K3GeSe3 (#12), biaxial ε∥ = -1.2%, (010) plane; GW (G₀W₀@r²SCAN); calculated lowest direct bandgap: 3.739 eV
SiF4 (I-43m); LDA; calculated lowest direct bandgap: 8.436 eV
Hg2Na2TeSe (#12); HSE (remark: doubtful: it relaxed to a cell whose proportions differ from the given one's by over 8%); calculated lowest direct bandgap: 1.950 eV
SnMgO3 (#62); HSE; calculated lowest direct bandgap: 4.008 eV